{"compound": "La₂Y₂Ge₂O", "space_group": "I4/mmm, no. 139", "system": "on the lattice of La2Y2Sn2O", "method": "LAK", "calculated electronic band gap [eV]": 0.00}
{"compound": "ordered In₀.₅Al₀.₅S", "space_group": "P-1, no. 2", "method": "sX-LDA", "calculated electronic band gap [eV]": 0.57}
{"compound": "AgInSn", "space_group": "Cm, no. 8", "method": "DFT (PBEsol)", "calculated electronic band gap [eV]": 0.00}
{"compound": "CsRbNaAlH6", "space_group": "F-43m", "method": "DFT (PBEsol)", "calculated electronic band gap [eV]": 2.11}
{"compound": "SrCa₂F₆", "space_group": "P-31m, no. 162", "system": "+0.8% biaxial strain in the (0001) plane", "method": "HISS", "calculated electronic band gap [eV]": 9.90}
{"compound": "LuGaO₃", "space_group": "Imma, no. 74", "method": "hybrid DFT (HSE06)", "calculated electronic band gap [eV]": 5.29}
{"compound": "potassium tetrabromomercurate", "space_group": "C2/m, no. 12", "method": "DFT (LDA)", "calculated electronic band gap [eV]": 1.60}
{"compound": "ordered CdS₀.₇₅Se₀.₂₅", "space_group": "I4/mmm, no. 139", "system": "-1% uniaxial strain along [100]", "method": "DFT (LDA)", "calculated electronic band gap [eV]": 0.00}
{"compound": "PGaO₂S", "space_group": "P4mm, no. 99", "method": "DD-r2SCANH", "calculated electronic band gap [eV]": 1.12}
{"compound": "CuGaI₄", "space_group": "I-4, no. 82", "system": "at 1 GPa", "method": "DFT (r2SCAN)", "calculated electronic band gap [eV]": 1.91}
{"compound": "Pt2AuCu2", "space_group": "C2/m", "method": "DFT (PBEsol)", "calculated electronic band gap [eV]": 0.00}
{"compound": "Ag₂Hf₂NbPO₁₀", "space_group": "C2, no. 5", "method": "TM", "calculated electronic band gap [eV]": 2.40}
{"compound": "SeTe₂", "space_group": "P1, no. 1", "system": "+1% biaxial strain in the (001) plane", "method": "SCAN", "calculated electronic band gap [eV]": 0.70}
{"compound": "HfV4Mo3", "space_group": "P4/mmm", "method": "DFT (r2SCAN)", "calculated electronic band gap [eV]": 0.00}
{"compound": "Cu₂SiS₃", "space_group": "Imm2, no. 44", "system": "-0.75% biaxial strain in the (010) plane", "method": "DD-PBE0", "calculated electronic band gap [eV]": 1.15, "experimental value": "unstrained Cu2SiS3 (phase not stated): band gap 2.56 eV"}
{"compound": "Ga7P3As2Sb2", "space_group": "R3m", "system": "+1.2% shear strain between [11-20] and [0001]", "method": "HISS", "calculated electronic band gap [eV]": 0.68}
{"compound": "Hg₂Ag₃", "space_group": "C2/m, no. 12", "system": "on the lattice of Au2Ag3", "method": "hybrid DFT (HSE06)", "calculated electronic band gap [eV]": 0.00}
{"compound": "BaLaAu₂As₂", "space_group": "P-3m1, no. 164", "method": "hybrid DFT (HSE06)", "calculated electronic band gap [eV]": 0.00}
{"compound": "MgCd₅S₆", "space_group": "Cm, no. 8", "method": "BEEF-vdW", "calculated electronic band gap [eV]": 1.43}
{"compound": "Pd₅Al", "space_group": "C2/m, no. 12", "system": "on the lattice of Pd5Sn", "method": "hybrid DFT (HSE06)", "calculated electronic band gap [eV]": 0.00}
{"compound": "ordered Mg₀.₅Cd₀.₂₅Zn₀.₂₅Se", "space_group": "R3m, no. 160", "method": "B1WC", "calculated electronic band gap [eV]": 2.20}
{"compound": "Hf₂Cr₃Mn", "space_group": "R-3m, no. 166", "system": "+1.2% uniaxial strain along [11-20]", "method": "r2SCAN+rVV10", "calculated electronic band gap [eV]": 0.00}
{"compound": "CuCd₂GaSe₄", "space_group": "I-4, no. 82", "system": "-2.4% biaxial strain in the (110) plane", "method": "OFR2", "calculated electronic band gap [eV]": 0.22}
{"compound": "GaAl₄N₂P₃", "space_group": "I-4m2, no. 119", "method": "PBE0", "calculated electronic band gap [eV]": 1.26}